DFT results

With ωB97M-V//ωB97X-D3(BJ), we obtain for gaseous AlCpCl2 (name: dichloro(cyclopentadienyl)aluminium) (remark: not checked against measurements) a vertical ionization energy of 9.45 eV, an adiabatic ionization energy of 8.91 eV, an adiabatic electron affinity (the anion is rearranged) of 0.58 eV and an anion vertical detachment energy (the anion is rearranged) of 2.43 eV.
With r2SCAN + transition-state theory with a kT/h prefactor, we obtain for a threefold-coordinated In atom (two As neighbors, one O neighbor, one dangling bond) near the HfO₂/In-terminated InAs(001) interface (0.3 Å into the InAs from interface 1, the upper cation-terminated (001) face of InAs against HfO2, total charge +1, reaction: In-H + H on an anion → bare In + H2) (remark: one path at one site in one model; not checked against measurements) a log10 of the zero-point-corrected forward rate per second (at 125 °C) of 5.5 and a log10 of the zero-point-corrected forward rate per second (at 400 °C) of 8.7.
With ωB97M-V//PBE0-D3(BJ), we obtain for the gas-phase reaction SiCl4(PMe3) → SiCl4 + PMe3 (remark: not checked against measurements) a bond dissociation enthalpy at 298 K of 13.6 kJ/mol, a Gibbs energy of reaction at 298 K and 1 bar of -34 kJ/mol, a Gibbs energy of reaction at 500 K and 1 bar of -69 kJ/mol and a Gibbs energy of reaction at 700 K and 1 bar of -102 kJ/mol.
Calculations on the etch reaction MgF2(s) + NH3(g) → MgF2(NH3)(g) of MgF₂ bulk [P42/mnm] with HSE06-D3(BJ)//r2SCAN+rVV10 (remark: only r2SCAN+rVV10 has a lab check's verdict) yield an overall reaction energy per atom removed of 2.99 eV.
With HSE06+D3(BJ)//r2SCAN+rVV10, we obtain for an isolated Ti adatom on H-passivated Si(111) with one H per top-layer Si atom (including any reaction with the surface) (remark: the same calculation in r2SCAN+rVV10 missed its lab check; it reacts with the surface, and a lower structure may well be missing; the program warned about an electronic state) a binding energy against the free atom (positive if bound) of 2.36 eV.
With rev-vdW-DF2 on r2SCAN+rVV10 geometries, we obtain for Zn adatom on free-standing 1H-WS₂ monolayer with a W monovacancy (remark: the same calculation in r2SCAN+rVV10 missed its lab check) a binding energy (at its deepest site, against the free atom, positive if bound) of 2.51 eV and an energy relative to an adatom on the pristine sheet (at its deepest site) of -2.37 eV.
With optB86b-vdW on r2SCAN geometries, we obtain for Cu on Ru's site in RuTi [Pm-3m] (remark: not checked against measurements) a solution energy (against bulk Cu and bulk Ru) of 1.59 eV.
With TASK, we obtain for oxygen vacancy near the interface of germanium (001) with Al₂O₃ (1.4 Å into the amorphous Al2O3 from interface 1, the upper (001) face of Ge against Al2O3, at a site bonded to 1 Al + 1 Ge) (remark: one site in one model; shallow levels aren't counted; includes a wider rearrangement of the stack) a stable charge across the gap of Ge of 0.00 e.
Calculations on the gas-phase reaction MoCl5(SMe2) → MoCl5 + Me2S with CCSD(T)//PBE0-D3(BJ) yield a bond dissociation enthalpy at 298 K of 84.1 kJ/mol.
Calculations on the gas-phase bond fission of RuO₂(OH)₂ yielding RuO(OH)₂ + O with CCSD(T)//ωB97X-D3(BJ) (remark: not checked against measurements; some of this molecule's thresholds have a large triples correction; a ground state's spin is unsure) yield a bond dissociation energy at 0 K of 4.39 eV.
With RPBE, we obtain for H solute at the Σ3 (111)[11̄0] STGB in fcc Cu (one solute atom per 0.66 nm²) (remark: the same calculation in r2SCAN missed its lab check) a segregation energy from an interstitial site in bulk Cu (negative if bound) (most stable site) of 0.00 eV.
Calculations on gaseous O3 (name: ozone) with PBE0-D3(BJ)//ωB97X-D3(BJ) (remark: not checked against measurements; DFT may falsely share the charge between the ion's pieces) yield an adiabatic ionization energy (the cation is much stretched) of 12.08 eV.
With DFT (r2SCAN), we obtain for C at a vacancy trap on the Zr sublattice of cubic zirconium nitride (ZrN) [Fm3̄m] (remark: not checked against measurements) a log10 of the vacancies per host atom needed to trap half of the C (100 °C) of -11.9, a log10 of the vacancies per host atom needed to trap half of the C (400 °C) of -6.6 and a log10 of the vacancies per host atom needed to trap half of the C (800 °C) of -4.1.
Calculations on the initial uptake of tetrakis(dimethylamido)hafnium after the inhibitor trimethoxy(propyl)silane (100 Pa; a full layer wherever it stays) on model Mo native-oxide surface (amorphous MoO₃, 4.1 OH sites/nm²) with respect to amorphous HfO₂ (6.7 OH sites/nm²) (precursor at 10 Pa) with transition-state theory on r2SCAN+rVV10 (no better than guessing on published processes) (remark: this method missed its lab check on sticking probabilities; first steps on ideal surfaces, not a film's selectivity; one patch of a glass that a learned potential made; the limits are for a further step that takes 1 s or no time; this approach missed its lab check on selectivity; uptake on oxidised Mo is rough) yield a lower limit of log10 of the uptake rate on oxidised Mo over that on HfO2 (150 °C) of 14.2 and a upper limit of log10 of the uptake rate on oxidised Mo over that on HfO2 (150 °C) of 26.1.
Calculations on the reaction Pt(CH3)2(cod)(g) + SiH3CH3(g) → PtSi(s) + 11/2 C2H2(g) + 13/2 H2(g) (cod: 1,5-cyclooctadiene) with CCSD(T) with measured sublimation enthalpies and rev-vdW-DF2's formation energy of the solid yield a reaction enthalpy at 298 K of 10.78 eV.
With r2SCAN+rVV10, we obtain for charge-compensated Sr-doped tetragonal ZrO₂ (P42/nmc) with Sr on 3.12% of cation sites and vacancies on 1.56% of O sites (clamped to the polar phase's (111) plane at -2% biaxial strain, in its own lowest orientation, one quasi-random Zr31SrO63 cell) a mean Bader charge of Sr of 1.59 e, a mean Bader charge of Zr of 2.69 e and a mean Bader charge of O of -1.35 e.
With r2SCAN+rVV10, we obtain for Be-doped rock-salt MgO (4 Be replacing Mg in 16 formula units) (one quasi-random cell, (111) film clamped to the lattice of VN, space group P1, pseudocubic axes a ≤ b ≤ c) (remark: not checked against measurements; for one orientation of the dopants; includes local shifts around the defects) a mean polar displacement of Mg along a of 0.031 Å, a mean polar displacement of Mg along b of 0.042 Å, a mean polar displacement of Mg along c of 0.018 Å and an ionic polarization from formal charges of 37.8 μC/cm².
With DFT (LDA), we obtain for wurtzite AlN with 8.33% La on the cation sublattice, the La atoms occupying only every other basal plane (stress-free, Al44La4N48 cell, single domain) (remark: not checked against measurements) a piezoelectric constant e33 of 1.43 C/m², a piezoelectric constant e31 of -0.61 C/m², a piezoelectric constant e15 of -0.54 C/m² and a piezoelectric constant e31,f of a clamped film of -1.06 C/m².
Calculations on cubic rocksalt (B1) AlN with magnesium and silicon substituting 25% and 25% of the cations, respectively (stress-free, one quasi-random Al24Mg12Si12N48 cell) with r2SCAN+rVV10 yield an effective coordination number of Al of 5.8, a mean bond length of Al of 2.021 Å, an effective coordination number of Si of 5.6, a mean bond length of Si of 1.923 Å, an effective coordination number of Mg of 5.9 and a mean bond length of Mg of 2.112 Å.
With PBEsol (partly with r2SCAN force constants) + T-matrix and Boltzmann transport, we obtain for an interstitial aluminum atom in diamond (carbon) (charge -1, no free-carrier scattering) (remark: the same calculation in r2SCAN missed its lab check on dopants that give free carriers; rough, as it's largely extrapolated to long waves; from a small supercell, whose images affect the defect strongly) a lattice thermal conductivity at 300 K (1e21 defects/cm³) of 180 W/(m K).
With hybrid DFT (HSE06), we obtain for an oxygen monovacancy neighboring a carbon substitutional on oxygen in polar orthorhombic hafnium oxide [Pca2₁] (charge -1, spin 1/2, on the O site with 3 Hf at a mean 2.10 Å and the O site with 4 Hf at a mean 2.18 Å, about C1 symmetry, nucleus: O with 4 Hf at 2.13 to 2.27 Å, 2.15 Å from the atom with the most spin) (remark: this charge is never the stable one; the electron may be partly the host's own) a principal ¹⁷O hyperfine value (smallest in size) of -14.7 MHz, a principal ¹⁷O hyperfine value (middle in size) of -14.8 MHz, a principal ¹⁷O hyperfine value (largest in size) of -21.4 MHz and a core-polarization part of the isotropic ¹⁷O hyperfine coupling of 1.45 MHz.
With transition-state theory on CCSD(T)//PBE0-D3(BJ), we obtain for the gas-phase reaction Ti(iBu)(NMe2)3 → TiH(NMe2)3 + Me2C=CH2 (remark: not checked against measurements) a log10 of the high-pressure rate constant in s⁻¹ (200 °C) of -2.4, a log10 of the high-pressure rate constant in s⁻¹ (300 °C) of 0.3 and a log10 of the high-pressure rate constant in s⁻¹ (400 °C) of 2.2.
With RPBE//rev-vdW-DF2, we obtain for Co(tmeda)Cl₂ + Al(C₂H₅)₃ → Co(tmeda)Cl + Al(C₂H₅)₃Cl with each species adsorbed on Al/Co-terminated CoAl(110) (tmeda: tetramethylethylenediamine) (remark: may include the slab's own magnetism; only an estimate, as no saddle converged) an activation barrier from the separately adsorbed reactants of 1.55 eV.
Calculations on a Ga dangling bond back-bonded to three N atoms near the Si₃N₄/GaN(11̄00) interface (0.7 Å into the GaN from interface 1, total charge 0, reaction: Ga• + H2 → Ga-H + H) with r2SCAN+rVV10 (remark: one path at one site in one model; the end was held apart, and is no minimum; a doubtful saddle; no saddle lies above both ends; not checked against measurements) yield a reverse barrier of 0.00 eV.